{"compound": "Os4WZrSc2(101)", "space_group": "P4/mmm, No. 123", "method": "r²SCAN", "surface energy [J/m2]": 2.9}
{"compound": "Ir5NiMg2B2(310)", "space_group": "P4/mbm, No. 127", "method": "r²SCAN", "surface energy [J/m2]": 2.4}
{"compound": "Al2GaScCa4O10(101)", "space_group": "P21/c, No. 14", "method": "r²SCAN", "surface energy [J/m2]": 1.5}
{"compound": "Pd2ZnSi", "space_group": "P21", "system": "(001) surface", "method": "r²SCAN", "surface energy [J/m2]": 1.2}
{"compound": "ordered Mg0.2Cd0.8Te(100)", "space_group": "I-4m2, No. 119", "method": "r2SCAN+rVV10", "surface energy [J/m2]": 0.4}
{"compound": "wurtzite-derived Mg2PN3(010)", "method": "r²SCAN", "surface energy [J/m2]": 1.6}
{"compound": "Ga23GdB8N32(011)", "space_group": "P1, No. 1", "method": "r²SCAN", "remark": "may be polar", "surface energy [J/m2]": 1.9}
{"compound": "Sr9Ge2S8(10-1)", "space_group": "P2, No. 3", "method": "r²SCAN", "surface energy [J/m2]": 0.5}